First-principles data

Compound; Space group; System; Functional; Remark; Result
(10-10)-oriented MnPdGe surface; P-62m; slab thickness = 16.0 Å; LDA; -; "mean distance to the closest neighbouring atom 2.501 angstrom; height difference between the highest and lowest nuclei in the film 14.27 angstrom; smallest interatomic separation 2.395 angstrom"
(010)-oriented ordered PbSe₀.₄Te₀.₆ surface; C2/m; slab thickness = 6.3 Å; GGA-PBEsol; -; surface energy per unit area 0.2 J m-2
(001)-oriented yttrium chromite surface; Pnma; slab thickness = 7.8 Å; LDA; not the ground state; E_vac − E_VBM 4.2 eV
boron phosphide; P-6m2; neutral B vacancy (site 2 of 2), phosphorus-rich, 36 atoms/cell; rev-vdW-DF2; -; E_form 3.8 eV